With r2SCAN, we obtain for In$_4$CaSr$_2$O$_9$ in R32, rhombohedral (remark: doubtful: the cell and its end members may not have kept one structure) an enthalpy of mixing ΔH$_{mix}$ from the R32 end members Sr$_3$In$_4$O$_9$ and Ca$_3$In$_4$O$_9$ of 11.50 meV atom⁻¹.